tetragonal Au₂Pd₅Ti (I4/mmm) | r²SCAN | DOS at the Fermi level: 0.42 per eV per atom